DFT results

At the RPBE//rev-vdW-DF2 level, the surface reaction CCHCHCCHC_ads → CCHCHC_ads + CHC_ads at the Al/Ru-terminated (110) surface of RuAl (remark: not checked against measurements) shows a ΔE_rxn (species adsorbed separately) of -0.12 eV.